| Compound | Symmetry | System | Functional | Remark | Result | measured |
|---|---|---|---|---|---|---|
| germanium(IV) selenide (GeSe2) | P-3m1 | - | rev-vdW-DF2 | - | DOS within ~0.2 eV of E_F 0.318 states/eV per atom; ⟨v_F⟩ 3.342 10⁵ m/s | - |
| In6GaP7 | R3m | - | DFT-PBE | - | computed bandgap energy 0.51 eV | - |
| NbWSe4 | P-3m1 | - | GFN1-xTB (tight binding) | - | DOS within ~0.4 eV of E_F 0.545 states/eV per atom | - |
| thallium bismuth diselenide (TlBiSe2) | R-3m | - | DFT-PBEsol | - | min. optical phonon freq. at Γ (imag. as negative) 46.50 cm⁻¹ | - |
| Ti2NbN3 | P-3m1 | - | DFT-PBEsol | - | DOS within ~0.2 eV of E_F 0.469 states/eV per atom | - |
| Sr2SnRuO6 | I4/m | - | DFT-PBE | - | DOS within ~0.2 eV of E_F 0.495 states/eV per atom; electron spin polarization in an energy window around E_F -99.94 %; largest atomic spin magnetic moment 1.066 μB | - |
| CaMn2Te3 | P-3m1 | - | DFT (LDA) | not the ground state | magnetic moment per atom 1.52 Bohr magnetons per atom | - |
| rhombohedral indium(II) selenide | - | - | CHGNet 0.3.0+D3(BJ) (machine-learned potential) | - | average volume per atom 29.1 Å^3/atom | - |
| Pb3CdSe4 | C2/m | +1.5% biaxial strain in the (100) plane | rSCAN | - | computed bandgap energy 0.99 eV | - |
| MnFePtNi5 | Immm | - | MACE-MPA-0 (machine-learned potential) | - | compression modulus 202 GPa | - |
| SnPbSeTe | Pmn21 | at 3 GPa | B3LYP | - | computed lowest direct bandgap 1.456 eV | - |
| cubic LaCoO3 | Pm-3m | at 5 GPa | DFT (LDA) | doubtful: the result may owe much to the strain of another method's geometry | magnetic moment per atom 0.30 Bohr magnetons per atom | LaCoO3 (perovskite, pseudocubic): saturation moment per atom 0.7 μB (10 K, per Co, at 25 kOe in plane; epitaxial film, tensile-strained on SrTiO3/Si(100), SQUID magnetometry) |
| ordered Ga2Sb0.5P1.5As | Cm | -1% (001) biaxial strain | SevenNet-0 (machine-learned potential) | doubtful: it relaxed to a cell whose proportions differ from the given one's by over 8% | E(ε) − E(0) 1.202 meV atom⁻¹; direction-averaged in-plane stress σ_ip (positive for tension) -0.828 GPa | - |
| cadmium zirconate (CdZrO3) | R3c | - | vdW-DF2 | - | Debye temperature from elastic constants 449.1 K | - |
| Ga2Al4NSb5 | P3m1 | - | PET-OMAD-S (machine-learned potential) | - | formation enthalpy 0.02 eV per atom | - |
| Sr6N2BiP | Fm-3m | - | PET-OMAD-S (machine-learned potential) | - | min. optical phonon freq. at Γ (imag. as negative) -48.84 cm⁻¹ | - |